First-principles data

We ran HISS on cubic BaFeO3 (Pm-3m) (+2.4% biaxial strain in the (111) plane, other dimensions held) and found that its lowest optical phonon at the zone centre (negative if imaginary) is 49.89 cm⁻¹.
We ran BEEF-vdW on CaCs2H2F2 (I4/mmm) (external pressure of 1 GPa) and found that its lowest optical phonon at the zone centre (negative if imaginary) is 50.28 cm⁻¹.
We ran r2SCAN on GaScSe2O6F2 (Pm) (lattice fixed to that of LuScSe2O6F2) and found that its lowest optical phonon at the zone centre (negative if imaginary) is -97.68 cm⁻¹, its mean electronic relative permittivity is 3.289 and its long-wavelength refractive index (mean over directions) is 1.814.
We ran MACE-MPA-0 (machine-learned potential) on RhMoNbTa (F-43m) and found that its lowest optical phonon at the zone centre (negative if imaginary) is 152.5 cm⁻¹.
We ran HSE06 on GaAu2Y3 (P4/mmm) (+1.5% [100] uniaxial strain) and found that its lowest optical phonon at the zone centre (negative if imaginary) is 46.58 cm⁻¹.
When AgRuTiY (P4mm) is calculated with PET-MAD-S 1.6 (machine-learned potential), the lowest optical phonon at the zone centre (negative if imaginary) is 85.65 cm⁻¹.
We ran SevenNet-0 (machine-learned potential) on BaMgIn3 (I-4m2) (-1% biaxial strain in the (001) plane) and found that its lowest optical phonon at the zone centre (negative if imaginary) is 27.27 cm⁻¹.
When CoPtO2 delafossite ((10-10) biaxial strain, ε = +3%) is calculated with PET-OMat-S (machine-learned potential), the lowest optical phonon at the zone centre (negative if imaginary) is 152.8 cm⁻¹.